DFT results

At the PBEsol on r²SCAN+rVV10 geometries level, an m-ZrO2 (-111) slab in vacuum (P21/c, 6 cation layers) (clean surfaces, 2 Nd substituting for Zr and 1 O vacancy per 44 Å² cell, dopants in the subsurface (second) cation layer) (remark: not checked against measurements; includes a move of the O vacancy to the surface) shows a solution energy (taking up hexagonal Nd2O3 and giving off monoclinic ZrO2) of 0.253 eV per Nd and a change on doping in the vacuum-level step (face near the dopants minus far face) of -0.18 eV.